Computed values

HfCo3B2 (P6/mmm), (10-11) surface, ending in Co over B; r²SCAN; work function Φ: 4.62 eV